Computed values

Q: What does PBE+D3(BJ) give for antimony selenide (space group Pnma)?
A: The energy of formation is -0.27 eV/atom.
In experiments on Sb2Se3 (Pnma), the formation enthalpy is -127.7 kJ/mol, or -0.2647 eV/atom (298 K).

Q: What does PW91 give for a (110)-cut slab of indium (with a thickness of about 13 Å)?
A: The density of states within about 0.2 eV of the Fermi level is 0.564 states/eV per atom.